Computed values

At the r2SCAN+rVV10 level, amorphous Hf74Si19Al7 oxide (remark: a learned potential made the glass) shows a density ρ of 7.466 g/cm^3, a Young's modulus E of 120 GPa, a cation coordination number (mean) of 5.67, a mean bond length ⟨d⟩ of 2.020 angstrom and a formation energy per atom (E_form) of -3.52 eV/atom. At the r2SCAN+rVV10 level, a-GeAsSe (atomic ratio Ge:As:Se = 30:30:40) (remark: a learned potential made the glass) shows a density ρ of 4.582 g/cm^3, a Young's modulus E of 26.2 GPa, a mean number of nearest neighbours of 2.91, a mean bond length ⟨d⟩ of 2.441 angstrom and a formation energy per atom (E_form) of -0.0628 eV/atom. According to r2SCAN+rVV10, a-LaHfOx (La:Hf = 72:28) (remark: a learned potential made the glass) has a density ρ of 6.996 g/cm^3, a Young's modulus E of 86.5 GPa, a cation coordination number (mean) of 6.37, a mean bond length ⟨d⟩ of 2.370 angstrom and a formation energy per atom (E_form) of -3.72 eV/atom. According to r²SCAN, amorphous La52Si30Al11Ti7 oxide (remark: a learned potential made the glass) has a DC dielectric constant of 15.8. According to r2SCAN+rVV10, a-AlZrSiOx (Al:Zr:Si = 55:34:11) (remark: a learned potential made the glass) has a density ρ of 3.970 g/cm^3, a Young's modulus E of 142 GPa, a cation coordination number (mean) of 5.09, a mean bond length ⟨d⟩ of 1.931 angstrom and a formation energy per atom (E_form) of -3.34 eV/atom. According to r2SCAN with HSE06's shift, a-Hf-Y-O-N (cation ratio Hf:Y = 78:22, N/(N+O) = 0.33) (remark: a learned potential made the glass) has a calculated optical band gap Eg from the Tauc plot of 3.57 eV and a refractive index at a wavelength of 633 nm of 2.314. At the r²SCAN level, amorphous Si57La36Ti7 oxide (remark: a learned potential made the glass) shows a formation energy per atom (ΔEf) of -3.237 eV/atom. At the r²SCAN level, a-TaGaGeZrOx (Ta:Ga:Ge:Zr = 53:19:17:11) (remark: a learned potential made the glass) shows a DC dielectric constant of 15.2. At the r2SCAN with HSE06's shift level, a-TaZrHfOx (Ta:Zr:Hf = 68:17:15) (remark: a learned potential made the glass) shows a calculated optical band gap Eg from the Tauc plot of 4.66 eV and a refractive index at a wavelength of 633 nm of 2.129. At the r²SCAN level, amorphous Co–Y alloy (86 at.% Co and 14 at.% Y) (remark: a learned potential made the glass) shows a density ρ of 7.811 g/cm^3, a mean number of nearest neighbours of 12.2, a mean bond length ⟨d⟩ of 2.658 angstrom and a formation energy per atom (E_form) of 0.0315 eV/atom. According to r2SCAN+rVV10, a-SiNaOx (Si:Na = 94:6) (remark: a learned potential made the glass) has a density ρ of 2.234 g/cm^3, a Young's modulus E of 67.4 GPa, a cation coordination number (mean) of 4.04, a mean bond length ⟨d⟩ of 1.679 angstrom and a formation energy per atom (E_form) of -2.94 eV/atom. According to r²SCAN, a-SiSrOx (Si:Sr = 71:29) (remark: a learned potential made the glass) has a DC dielectric constant of 6.84. At the HSE level, a-AlSiLaOx (Al:Si:La = 38:33:29) (remark: a learned potential made the glass) shows a calculated band gap Eg including band-tail states of 5.64 eV. At the r2SCAN+rVV10 level, a-HfTiZrAlOx (Hf:Ti:Zr:Al = 45:24:23:8) (remark: a learned potential made the glass) shows a density ρ of 6.854 g/cm^3, a Young's modulus E of 137 GPa, a cation coordination number (mean) of 6.15, a mean bond length ⟨d⟩ of 2.065 angstrom and a formation energy per atom (E_form) of -3.57 eV/atom. At the r²SCAN level, a-HfTiNbGeOx (Hf:Ti:Nb:Ge = 58:29:8:5) (remark: a learned potential made the glass) shows a DC dielectric constant of 20.9. According to r2SCAN+rVV10, a-Al-Hf-Si-O-N (cation ratio Al:Hf:Si = 34:33:33, N/(N+O) = 0.06) (remark: a learned potential made the glass) has a density ρ of 5.170 g/cm^3, a Young's modulus E of 128 GPa, a cation coordination number (mean) of 4.91, a mean bond length ⟨d⟩ of 1.892 angstrom and a formation energy per atom (E_form) of -3.14 eV/atom.